First-principles data

According to r2SCAN+rVV10, Zr2V2PtSe10 (P3m1, no. 156) (on the lattice of Zr2Sn2PtSe10) has a mean nearest-neighbour distance of 2.618 Å and an avg. NN distance at the V site (6 neighbors) of 2.584 Å.
According to HSE06, Si2CN4 (Aea2, no. 41) (-4.5% biaxial strain in the (010) plane, other dimensions held) has a mean nearest-neighbour distance of 1.478 Å, a minimum distance from Si to its nearest neighbors of 1.683 Å and a longest Si bond length in the first coordination shell of 1.707 Å.